DFT results

Within rev-vdW-DF2, the band of the Si-H stretch of SiH3 bonded to O (the lower in wavenumber of 2 such; one mode per cell) at the reacting site after the step O-H* + SiH3(NiPr2) → O-SiH3* + HNiPr2 on amorphous SiO2 with 4.1 OH per nm² (1.5 nm² cell) (remark: one small patch, and a learned potential made the glass; the product may have lower forms) is found to have a mean bond length ⟨r⟩ of the stretching bonds of 1.504 angstrom.
Within rev-vdW-DF2, the band of the Si-H stretch of SiH bonded to three Si (one mode per cell) at the reacting site before the step Si-H* + HfCl4 → Si-HfCl3* + HCl on Si(111), with one H on each top Si atom (1.2 nm² cell) is found to have a mean bond length ⟨r⟩ of the stretching bonds of 1.508 angstrom.